First-principles data

We ran PBEsol on PtSrTeO$_6$ in P312, No. 149 (biaxial ε$_∥$ = -3%, (0001) plane) and found that its lowest Γ-point phonon frequency excluding acoustic modes (imaginary reported as negative) is 123.0 cm^-1, its mean clamped-ion dielectric constant is 4.305, its polarization-averaged long-wavelength refractive index is 2.075 and its extraordinary minus ordinary refractive index is -0.371.
We ran r²SCAN+D3(BJ) on Ti$_3$S$_3$Se$_2$Te in R3, No. 146 (uniaxial strain ∥ [0001]: +3.6%, transverse dimensions constant) and found that its lowest Γ-point phonon frequency excluding acoustic modes (imaginary reported as negative) is 100.3 cm^-1.